At the DFT-PBEsol level, WIr2In (space group P4/mmm) shows an incompressibility of 254 GPa.
According to DFT-PBEsol, francium cesium bromide (FrCs3Br4) (space group Cmmm, No. 65) (remark: without LO-TO splitting) has a highest phonon wavenumber at q = 0 (without LO–TO splitting) of 84 cm⁻¹.